- Ag4FCl3 (P4/mmm): PBE+D3(BJ) hole effective mass (harmonic mean over directions) 0.675 m₀